formula, space group, system, functional, remark, result
β-Si3N4, P63/m, "P on Si's site next to P on Si's site, charge -1, spin 1/2, about C1 symmetry, nucleus: N with 2 Si at 1.64 Å, 2.45 Å from the atom with the most spin", PBEsol on HSE06 geometries, this charge is never the stable one, isotropic ¹⁴N hyperfine coupling a 30.9 MHz; axial ¹⁴N hyperfine coupling b (A∥ = a + 2b) 4.27 MHz; quadrupole coupling eQVzz/h of ¹⁴N -1.31 MHz; net spin on the atom (in its Voronoi cell) 0.102 electrons
alpha-quartz GeO2, -, "substitutional nitrogen on the oxygen site (NO), charge +1, spin 1, about C1 symmetry, nucleus: N with 2 Ge at 1.93 to 1.95 Å, part of the defect and with the most spin", r²SCAN on HSE06 geometries, "a lower, rearranged state exists; in a test radical the isotropic part was over 25% off the all-electron value", isotropic ¹⁴N hyperfine coupling a 57.4 MHz; axial ¹⁴N hyperfine coupling b (A∥ = a + 2b) -21.7 MHz
wurtzite AlN, -, "vacancy–hydrogen defect pair (Va_Al–H_i), charge +1, spin 3/2, about Cs symmetry, nucleus: N with 3 Al at 1.88 to 1.90 Å, with the most spin, mean of 3 alike", HSE06, a state with opposed spins is lower; the ground state is unsure, isotropic ¹⁴N hyperfine coupling a 8.26 MHz; axial ¹⁴N hyperfine coupling b (A∥ = a + 2b) 12.5 MHz; quadrupole coupling eQVzz/h of ¹⁴N 5.78 MHz; field-gradient asymmetry η 0.02; net spin on the atom (in its Voronoi cell) 0.833 electrons; net s spin on the atom (in its PAW sphere) 0.019 electrons
α-quartz SiO2, P3221, "N on O's site next to Sn on Si's site, charge 0, spin 1/2, about C1 symmetry, nucleus: N with 1 Si at 1.71 Å and 1 Sn at 1.99 Å, part of the defect and with the most spin", r²SCAN on HSE06 geometries, in a test radical the isotropic part was over 25% off the all-electron value, isotropic ¹⁴N hyperfine coupling a 48.8 MHz; axial ¹⁴N hyperfine coupling b (A∥ = a + 2b) 40.7 MHz
h-BN, P63/mmc, "vacancy–hydrogen defect pair (Va_N–H_i), at the measured lattice, charge +1, spin 1/2, about Cs symmetry, nucleus: N with 3 B at 1.39 to 1.47 Å, 1.39 Å from the atom with the most spin, mean of 2 alike", DD-PBE0 on HSE06 geometries, this charge is never the stable one, isotropic ¹⁴N hyperfine coupling a 9.59 MHz; axial ¹⁴N hyperfine coupling b (A∥ = a + 2b) 2.05 MHz; quadrupole coupling eQVzz/h of ¹⁴N 0.44 MHz; net spin on the atom (in its Voronoi cell) 0.025 electrons
wurtzite GaN, -, "aluminum–vacancy defect pair (AlGa–VGa), charge -1, spin 1, about C1 symmetry, nucleus: N with 3 Ga at 1.86 to 1.87 Å, 3.47 Å from the atom with the most spin", PBEsol on HSE06 geometries, -, isotropic ¹⁴N hyperfine coupling a 5.56 MHz; axial ¹⁴N hyperfine coupling b (A∥ = a + 2b) 3.99 MHz; quadrupole coupling eQVzz/h of ¹⁴N -1.00 MHz; net spin on the atom (in its Voronoi cell) 0.181 electrons
Si2N2O, Cmc21, "substitutional copper on the silicon site (CuSi), charge -1, spin 1, about C1 symmetry, nucleus: N with 2 Si at 1.68 to 1.69 Å and 1 Cu at 1.91 Å, 1.91 Å from the atom with the most spin", r²SCAN on HSE06 geometries, in a test radical the isotropic part was over 25% off the all-electron value, isotropic ¹⁴N hyperfine coupling a 24.7 MHz; axial ¹⁴N hyperfine coupling b (A∥ = a + 2b) 5.60 MHz
monoclinic HfO2, P21/c, "nitrogen interstitial defect (N_i), charge +2, spin 1/2, about C1 symmetry, nucleus: N with 2 O at 1.35 to 1.36 Å and 4 Hf at 2.40 to 2.93 Å, part of the defect and with the most spin", PBEsol on HSE06 geometries, -, isotropic ¹⁴N hyperfine coupling a 26.4 MHz; axial ¹⁴N hyperfine coupling b (A∥ = a + 2b) 37.7 MHz; quadrupole coupling eQVzz/h of ¹⁴N 5.04 MHz; net spin on the atom (in its Voronoi cell) 0.607 electrons
hexagonal La2O3, P-3m1, "N on O's site, charge 0, spin 1/2, on the O site with 6 La at a mean 2.73 Å, about D3d symmetry, nucleus: N with 6 La at 2.76 to 2.77 Å and 6 O at 3.14 to 3.15 Å, part of the defect and with the most spin", PBEsol on HSE06 geometries, -, isotropic ¹⁴N hyperfine coupling a 12.5 MHz; axial ¹⁴N hyperfine coupling b (A∥ = a + 2b) 32.9 MHz; quadrupole coupling eQVzz/h of ¹⁴N 5.88 MHz; net spin on the atom (in its Voronoi cell) 0.841 electrons